We ran ωB97M-V/SMD//B3LYP-D4 on the aqueous cleavage of the Si-Si bond of SiH2(OH)-SiH2CH3 (a cluster model of carbon-doped silicon) by F⁻ (3 further explicit waters, etchant at 1 mol/L, associative path) (remark: this method missed its lab check; no saddle was found, so a constrained structure stands in for it) and found that its ΔE_elec of TS1 (Si-F formation) vs. separated reactants is -15.5 kJ mol⁻¹.
When the etch reaction ZrF4(s) + 2 NH3(g) → ZrF4(NH3)2(g) of ZrF4 in its bulk form in C2/c is calculated with RPBE//r2SCAN+rVV10 (remark: only r2SCAN+rVV10 has a lab check's verdict), the overall reaction energy, normalized per atom removed is -0.77 eV.
When interstitial As in BN in F-43m (in the growth that favours it most, with chemical potentials relative to the elements of 0 eV for As) is calculated with r2SCAN with HSE06 band edges (remark: a lower state may be missing; not converged with the cell's size; the guest may have taken a host atom's site; not checked against measurements), the energy of formation for net charge +1 with the electron chemical potential at the VBM is 14.75 eV, the energy of formation for net charge 0 with the electron chemical potential at the VBM is 17.75 eV, the energy of formation for net charge -1 with the electron chemical potential at the VBM is 21.06 eV and the formation energy ΔE_f with the Fermi level at the center of the bandgap is 17.65 eV.
We ran r²SCAN on an In atom (with a share of the trapped electrons; neighbours O at 2.12, 2.17, 2.17, 2.33 and 2.47 Å; nearest metal In at 3.16 Å; 2.07 Å from the defect) at an O vacancy (charge 0; the missing O was bonded to 3 In and 1 Zn; nearest metals In at 1.7 Å, In at 2.1 Å, Zn at 2.3 Å, In at 2.4 Å and Zn at 3.3 Å) in amorphous oxide with a metal composition of In:Ga:Zn = 4:1:1 (remark: not checked against measurements; a learned potential made the glass; it may ionize in a larger cell; with the core hole its sign may differ) and found that its In 1s binding energy shift without final-state effects, relative to the In average in the defect-free film is 0.51 eV and its initial-state contribution to the In 1s binding energy shift, referenced to the same atom with no defect present is 0.34 eV.
We ran optB88-vdW//rev-vdW-DF2 on the surface reaction CHOH_ads → COH_ads + H_ads on single-crystal Ir(211) (remark: the same calculation in rev-vdW-DF2 missed its lab check) and found that its activation energy from the adsorbed reactant is 0.44 eV.
When (Mg, Ti)-codoped w-AlN with Mg on 16.7% and Ti on 16.7% of cation sites (unstressed, one Al32Mg8Ti8N48 SQS, uniform polarity inversion across the flat-layer hexagonal state) is calculated with LDA (remark: not checked against measurements), the polarization reversal barrier is 61.8 meV per formula unit, the reaction energy of polarization switching, E_final − E_initial, without dopant rearrangement is -1.8 meV per formula unit and the spontaneous polarization P_s (half the switched charge along c) is 124.6 μC/cm2.
We ran ωB97M-V/SMD//B3LYP-D4 on the oxidation of the Si–H bond in SiHF2-H by HO2⁻ in water (extra explicit H2O: 3, etchant: 1 mol/L, reaction type: multistep oxidation) (remark: this method missed its lab check) and found that its electronic energy of the fourth transition state relative to the separated reactants (4 H transfers) is -22.7 kJ/mol, its ΔE_elec of adduct IM4 relative to the isolated reactants is -111.1 kJ mol⁻¹ and its ΔE_elec of the product complex vs. separated reactants is -577.5 kJ mol⁻¹.
We ran optB88-vdW//rev-vdW-DF2 on SiN(CH3)2* -> N(CH3)2* + Si* on Mo5Si3(110) with Si termination (remark: the same calculation in rev-vdW-DF2 missed its lab check) and found that its activation energy from the adsorbed reactant is 1.08 eV.